Calculated properties

With r2SCAN50, we obtain for Cd6TeS4Se [No. 8] (remark: doubtful: it includes the strain energy of another functional's geometry) a mixing enthalpy with respect to P31m Cd6S5Se and P31m Cd6Te5Se of 10.02 meV/atom.